Calculated properties

compound & space group & case & method & remark & compression modulus [GPa] \\
\hline
PtAg3Cu4 & Pmm2 & - & EAM (force field) & - & 122 \\
TaAu & P4/mmm & - & HSE06 hybrid DFT & - & 210 \\
CsSrBi & P4/nmm & at 3 GPa & SevenNet-l3i5 (machine-learned potential) & - & 21 \\
Ba2RuMgN & P4/mmm & - & HSE06 hybrid DFT & - & 53 \\
CaAgSn2 & P4/nmm & - & r2SCAN meta-GGA & - & 47 \\
CoNi5Al & I4mm & - & EAM (force field) & doubtful: it relaxed to a cell whose proportions differ from the given one's by over 8% & 117 \\
LiFeS2 & I-42d & - & PET-OMat-S (machine-learned potential) & - & 47 \\
Co2Ag2Cu3 & R3m & - & EAM (force field) & - & 129 \\